Computed values

Compound, Case, Method, Remark, Result
the reaction AlH(CH3)2* → Al(CH3)2* + H* on Al/Co-terminated CoAl(110) precovered with 6.6 CO per nm², 0.91 nm² cell, rev-vdW-DF2, this method puts whole depositions too far uphill, reaction energy (each species adsorbed separately) -0.37 eV
Br-terminated Ge(111) with one Br per top-layer Ge atom, "etch step (*Ge)2GeBr2 + HF(g) → (*Ge)GeBr2F + *GeH (HF breaking the Ge-Ge back bond; once the site has reacted with 1 Br2), 1.25 nm² slab cell", r²SCAN+rVV10, not checked against measurements; an adsorbed atom starts beneath the surface; includes the strain of a crowded layer; its electronic state is in doubt; other bonds change too; the path was followed in a higher electronic state, reaction energy (from the separated reactants to the product) -1.36 eV
Mo(110) with 3.6 Cl per nm² on its terrace, "etch step *MoCl + *Cl → MoCl2(g) (the Mo is an adatom, and takes Cl from the terrace), 1.12 nm² cell", r²SCAN+rVV10, not checked against measurements, "reaction energy (to the adsorbed products, before desorption) -0.16 eV"
the reaction Ru(C2H4)F4* → RuF4* + C2H4* on Al/Ru-terminated RuAl(110), -, RPBE//rev-vdW-DF2, this method puts whole depositions too far uphill, reaction energy (each species adsorbed separately) -0.33 eV
reaction HfCp2* + H* → Hf(Cp)* + CpH* on Si-terminated HfSi(210) (axes b < c < a), -, RPBE//rev-vdW-DF2, this method puts whole depositions too far uphill, reaction energy (each species adsorbed separately) 0.34 eV
elementary step HfNI2* → HfNI* + I* at the Hf/N-terminated (100) surface of HfN, -, optB88-vdW//rev-vdW-DF2, this method puts whole depositions too far uphill, reaction energy (each species adsorbed separately) 0.31 eV
surface reaction NH2(ads) + O(ads) → NH(ads) + OH(ads) on Rh(100), -, RPBE//rev-vdW-DF2, not checked against measurements, reaction energy (each species adsorbed separately) -0.18 eV
the reaction Ru(PF3)5* → Ru(PF3)4* + PF3* on Ru(0001) precovered with 2.5 I per nm², 1.59 nm² cell, RPBE//rev-vdW-DF2, this method puts whole depositions too far uphill; an adsorbed state may be short-lived; the layer rearranges into a lower form than its reference; the layer has a lower arrangement that the search missed; the search may have missed a lower arrangement of the layer, reaction energy (each species adsorbed separately) -1.03 eV